Task: estimate the r²SCAN+rVV10 result for thallium magnesium trichloride (space group Pnma, #62).
Answer: theoretical band gap 4.67 eV

Q: What does DFT (PBEsol) give for Mo6Be2C7 (space group R3m, #160)?
A: The mean linear thermal expansion at 300 K in the full quasi-harmonic approximation by PBEsol is 4.3 10⁻⁶/K and the share of the other modes' expansion at 300 K that stiffening modes cancel, by PBEsol is 0.0 %.